## half-Heusler CoMnSb (space group F-43m)
DFT (PBE) results
volume per atom: 16.4 A^3/atom

## Mn4Sb3As (space group P-6m2, hexagonal)
DFT (PBE) results
volume per atom: 19.2 A^3/atom

## Ba2ZrSnO6 (space group P4/mmm), +1% uniaxial strain along [100]
rSCAN results
volume per atom: 14.5 A^3/atom

## VTaS4 (space group P-6m2, hexagonal)
PBE+D3(BJ) results
volume per atom: 17.8 A^3/atom